## Sr2NiIrO6 (P21/c)
r2SCAN+U results
calculated direct gap Eg^dir: 0.87 eV